Calculated properties

W on the Cr site (W_Cr) in CaLa2CrO6 (R-3) (1/4 substitution) was studied in r²SCAN, where its lattice constant a equals 5.843 Å, its lattice parameter c equals 13.73 Å, its avg. dopant–NN distance (6 neighbors) equals 1.917 Å and its ΔV/V (per-atom volumes) equals 3.109 %.
the (110) MnAuAg surface (I4mm) (4.7 Å thick film) was studied in GGA-PBEsol, where its DOS within ~0.2 eV of EF equals 0.570 states/eV per atom, its DOS spin polarization near EF equals -37.46 % and its maximum local spin moment equals 4.090 μB.